Compound; Space group; System; Method; Remark; Result; experimental value
isolated neutral Ar–Os atom pair; -; lowest electronic state found, classical scattering by the repulsive part of the potential, by centre-of-mass energy; scalar-relativistic Hartree-Fock; not checked against measurements; "momentum-transfer cross section at 100 eV 4.31 Å²; momentum-transfer cross section at 300 eV 2.65 Å²; momentum-transfer cross section at 1000 eV 1.44 Å²; momentum-transfer cross section at 3000 eV 0.741 Å²"; -
In-doped tetragonal (P42/nmc) HfO2 with In on 6.25% of cation sites and compensating vacancies on 1.56% of O sites; -; clamped to the polar phase's (111) plane at -2% biaxial strain, in its own lowest orientation, one quasi-random Hf30In2O63 cell; r2SCAN; "the same calculation in r2SCAN+rVV10 missed its lab check; the tetragonal cell is distorted, and is tetragonal only on average"; "mean static k value at fixed strain 22.2; zero-frequency out-of-plane permittivity, strain-clamped, with the fourfold axis roughly 55° from the film normal 17.3; smallest principal value of ε_r^S (static) 15.9; ε_2^S (static, ε_1^S ≤ ε_2^S ≤ ε_3^S, principal values) 19.5; largest principal low-frequency dielectric constant, clamped (fixed strain) 31.1"; -
layered hexagonal (held flat) GaN with compensating vacancies on 2.08% of the cation sites and compensating vacancies on 2.08% of the N sites; -; stress-free, Ga47N47 cell; r²SCAN+rVV10; -; "volume per cation 22.21 Å^3; c/a 1.415"; -
WCl(a) → W(a) + Cl(a) dissociation step on the W(110) facet; -; -; harmonic transition-state theory on RPBE//rev-vdW-DF2; -; "log₁₀ of the forward rate constant k_f (s⁻¹) at 200 °C 4.3; log₁₀ of the forward rate constant k_f (s⁻¹) at 300 °C 5.7; log₁₀ of the forward rate constant k_f (s⁻¹) at 400 °C 6.7; log₁₀(k_−1/s⁻¹), reverse step, per site with θ = 1 for each reacting adsorbate, T = 300 °C 9.0"; -
L12 PdCu3; Pm-3m; -; r2SCAN; -; cell parameter a 3.672 Å; a = 3.722 Å (L1_2)
the gas-phase dissociative electron attachment e⁻ + SiH3(hmds) → SiH3⁻ + hmds; -; hmds: bis(trimethylsilyl)amido; r²SCAN-D4//ωB97X-D3(BJ); not checked against measurements; thermodynamic threshold energy at 0 K 2.94 eV; -
cyclo[CCCCHCH]* → CCHCHCC* on the Al/Ir-terminated (110) surface of IrAl; -; -; RPBE//rev-vdW-DF2; not checked against measurements; energy of reaction with all species adsorbed separately -0.99 eV; -
HCl on Ge(110) whose top Ge atoms each carry one H; -; coverage 0.74 per nm², intact; rev-vdW-DF2//r²SCAN+rVV10; not checked against measurements; electronic adsorption energy ΔE_ads, exothermic negative -0.15 eV; -
WC; P-6m2; unsupported 0.73-nm-thick nanosheet with (11-20) faces, made, 5 atomic layers, 300 K, current along [1-100]; PBEsol on rescaled r²SCAN geometries; "not checked against measurements; functionals differ widely on its moments"; "width-normalized ballistic conductance at ΔE_F = -0.2 eV 3.01 G₀/nm; width-normalized ballistic conductance at ΔE_F = -0.1 eV 2.62 G₀/nm; width-normalized ballistic conductance at ΔE_F = +0.1 eV 3.60 G₀/nm; width-normalized ballistic conductance at ΔE_F = +0.2 eV 4.19 G₀/nm"; -
gas-phase reaction WO2Cl2 + SiH4 → WO2HCl + SiH3Cl; -; -; transition-state theory on ωB97M(2)//PBE0-D3(BJ); not checked against measurements; "base-10 logarithm of the per-molecule reaction rate in s⁻¹ at 200 °C and p(co-reactant) = 100 Pa -8.8; base-10 logarithm of the per-molecule reaction rate in s⁻¹ at 300 °C and p(co-reactant) = 100 Pa -6.7; base-10 logarithm of the per-molecule reaction rate in s⁻¹ at 400 °C and p(co-reactant) = 100 Pa -5.3"; -
InGaZnO4; P2/m; Li(Zn), with its cations ordered, net spin 1 μB at charge 0 and 0 μB at charge -1; DD-r²SCAN + one-dimensional multiphonon theory with HSE06 coupling; such values missed their lab check badly, and real capture can be far faster; direct NMP electron capture cross section, 300 K, charge state 0 3.1e-21 cm²; -
α-cristobalite SiO2(101) with 4.9 Q³ silanols/nm²; -; "C atom (in C2H6In; bonded to 3 H and In; one of 2 alike) of the adsorbed product of the step O-H* + InMe3 → O-InMe2* + CH4, coverage 0.61 per nm²"; r²SCAN ΔSCF on r²SCAN+rVV10 geometries; "its lab check passed, but had no case like this; the product may have lower forms"; C 1s binding energy (referenced to the vacuum level of the adsorbate-free surface, calibrated to one measured line) 289.33 eV; -